When Mn₃Sn₂ [Pnma] ((001)-plane biaxial strain: -1.5%) is calculated with DFT-PBEsol, the magnetic moment is 1.27 μB per atom.
When RhAl₅ [P3̄m1] is calculated with DFT-PBEsol, the volume is 15.5 Å³ per atom.
When PbSnSe2 [P21/m] (on the lattice of PbSnS2) is calculated with evGW@r2SCAN (remark: doubtful: the gap is so narrow that the bands may be crossed or inverted), the calculated smallest direct gap is 0.303 eV.
We ran DFT (r2SCAN) on MnInGe [I4mm] (constrained to the MnAlGe lattice) and found that its calculated band gap is 0.58 eV.
When ZrSeTe [C2/m] (+0.8% [010] uniaxial strain) is calculated with HSE06+D3(BJ) (remark: doubtful), the calculated band gap is 0.29 eV.
When MgHfNbC [P2/m] is calculated with PBEsol+DMFT, the largest lasting moment of a d shell in the paramagnet is 0.114 μB, the largest instantaneous moment of a d shell is 1.720 μB and the mass enhancement of the quasiparticles is 1.055.
We ran N12 on Ta₄WTe₁₀ [R3m] and found that its density of states within about 0.4 eV of the Fermi level is 0.597 states/eV per atom.
When C₁₀H₆N₂O₄ [P1̄] (under 4.5 GPa) is calculated with PET-OMat-S+D3(BJ) (machine-learned potential), the lowest optical phonon at the zone centre (negative if imaginary) is 93.88 cm⁻¹.
We ran DFT (r2SCAN) on Cs2Hg2Te3 [C2/m] (+1.5% shear strain between [100] and [010]) and found that its energy relative to the unstrained cell is 0.298 meV/atom and its shear stress is 0.150 GPa.
We ran TASK on NaHCl₂ [Pnnm] (+1.5% [010] uniaxial strain) and found that its hole mass (harmonic mean over directions) is 1.901 m_e.
When Ni₂Se₃ [Cmcm] is calculated with r2SCAN+rVV10, the formation energy is -0.25 eV per atom.
When KO₃Br [P2₁/m] (constrained to the KO₃Cl lattice) is calculated with hybrid DFT (HSE06), the calculated smallest direct gap is 5.748 eV.